DFT results

## La5P4As, (001) film, about 11 Å thick ({110} on the underlying cubic axes), with Sc for the outermost La
vdW-DF3-opt2 results
work function: 4.62 eV

## Ba6Au2Al in Fmmm, (100) surface, 11.4 Å film
r2SCAN+SOC results
work function: 2.43 eV

## Zr3TaSe8, two-dimensional structure
HSE06 results
work function: 5.10 eV

## Ba3Sr3Mg2(100) surface in Immm, 8.9 Å film
HSE06 results
work function: 2.51 eV

## Rh2Ga5(001) surface in C2/c, 3.6 Å film
HSE06 results
work function: 4.34 eV

## Ta4AuSiC2 in P-6m2, (11-20) surface, 6.3 Å film
SOGGA results
work function: 3.93 eV

## V3W(110) surface in Fm-3m, 6.4 Å film
PBEsol results
work function: 4.93 eV

## SrCu, (11-20) film, about 8 Å thick, with Au for the outermost Cu
HSE06 results
remark: doubtful: this k-mesh is coarse for a metal
work function: 2.86 eV

## CrTi2ZrN4(11-20) surface in R3m, 7.6 Å film
PBEsol results
work function: 3.26 eV

## TiNb5Mo6 in Immm, (001) surface, 13.5 Å film
r2SCAN results
work function: 4.58 eV

## MgRh2Zn2, (100) thin film, about 14 Å thick (on the ordered crystal's own axes), with In for the outermost Zn
vdW-DF3-opt1 results
work function: 4.32 eV

## NbCoSi(001) surface in P4/nmm, 18.5 Å film
HSE06 results
work function: 3.38 eV